Simulation summary

Crystal & Space group & Theory & Mg–H nearest-neighbor distance [Å] & K–H nearest-neighbor distance [Å] \\
\hline
K$_4$Mg$_3$H$_{10}$ (potassium magnesium hydride) & I4/mmm & r²SCAN & 1.99 & 2.79 \\